DFT results

BaCaBi4O8 (No. 160) was studied in r2SCAN shifted to the HSE06 gap + spin-orbit coupling, where its calculated onset above band gap equals 0.45 eV, its onset of direct absorption at 10 per μm equals 2.98 eV, its direct absorption at 589 nm equals 0.00 per μm and its efficiency of an ideal solar cell 0.5 μm thick by direct absorption equals 13.7 %.
BaGeS2 (Pmc21) was studied in r2SCAN+rVV10 shifted to the HSE06 gap, where its calculated onset above band gap equals 0.12 eV, its onset of direct absorption at 10 per μm equals 2.11 eV, its direct absorption at 589 nm equals 9.4 per μm and its efficiency of an ideal solar cell 0.5 μm thick by direct absorption equals 26.7 %.
Within r2SCAN+rVV10 shifted to the HSE06 gap, K5AgSb2 (R-3m) is found to have a calculated onset above band gap of 0.46 eV, an onset of direct absorption at 10 per μm of 2.17 eV, a direct absorption at 589 nm of 4.8 per μm and an efficiency of an ideal solar cell 0.5 μm thick by direct absorption of 19.4 %.
ZnInGaTeS3 (No. 1) was studied in r2SCAN+rVV10 shifted to the HSE06 gap, where its calculated onset above band gap equals 0.18 eV, its onset of direct absorption at 10 per μm equals 3.32 eV, its direct absorption at 589 nm equals 0.00 per μm and its efficiency of an ideal solar cell 0.5 μm thick by direct absorption equals 10.7 %.
KBeVSe3 (No. 63) was studied in r2SCAN shifted to the HSE06 gap, where its calculated onset above band gap equals 0.11 eV, its onset of direct absorption at 10 per μm equals 1.34 eV, its direct absorption at 589 nm equals 3.1 per μm and its efficiency of an ideal solar cell 0.5 μm thick by direct absorption equals 29.4 %.
BaSnS2 (Pmc21) was studied in r2SCAN+rVV10 shifted to the HSE06 gap, where its calculated onset above band gap equals 0.14 eV, its onset of direct absorption at 10 per μm equals 1.87 eV, its direct absorption at 589 nm equals 10 per μm and its efficiency of an ideal solar cell 0.5 μm thick by direct absorption equals 27.9 %.
Tl2Pm2US6 (No. 12) was studied in r2SCAN+rVV10 shifted to the HSE06 gap (remark: 4f levels left out), where its calculated onset above band gap equals 0.17 eV, its onset of direct absorption at 10 per μm equals 4.26 eV, its direct absorption at 589 nm equals 0.00 per μm and its efficiency of an ideal solar cell 0.5 μm thick by direct absorption equals 5.6 %.
Within r2SCAN+rVV10 shifted to the HSE06 gap, C24H16N2 (P-1) is found to have a calculated onset above band gap of 0.00 eV, an onset of direct absorption at 10 per μm of 2.28 eV, a direct absorption at 589 nm of 0.00 per μm and an efficiency of an ideal solar cell 0.5 μm thick by direct absorption of 17.7 %.
Within r2SCAN shifted to the HSE06 gap, Na5AgP2 (P63/mmc) is found to have a calculated onset above band gap of 0.51 eV, an onset of direct absorption at 10 per μm of 2.25 eV, a direct absorption at 589 nm of 4.7 per μm and an efficiency of an ideal solar cell 0.5 μm thick by direct absorption of 20.3 %.
Within r2SCAN+U+rVV10 shifted to the HSE06 gap, GeVI4 (No. 12) is found to have a calculated onset above band gap of 0.24 eV, an onset of direct absorption at 10 per μm of 3.08 eV, a direct absorption at 589 nm of 0.00 per μm and an efficiency of an ideal solar cell 0.5 μm thick by direct absorption of 6.4 %.
Within r2SCAN+rVV10 shifted to the HSE06 gap, Tl2US2F2 (No. 12) is found to have a calculated onset above band gap of 0.12 eV, an onset of direct absorption at 10 per μm of 2.52 eV, a direct absorption at 589 nm of 4.4 per μm and an efficiency of an ideal solar cell 0.5 μm thick by direct absorption of 24.5 %.
NiS2 (Pnnm) was studied in r2SCAN shifted to the HSE06 gap, where its calculated onset above band gap equals 0.25 eV, its onset of direct absorption at 10 per μm equals 2.84 eV, its direct absorption at 589 nm equals 1.5 per μm and its efficiency of an ideal solar cell 0.5 μm thick by direct absorption equals 16.4 %.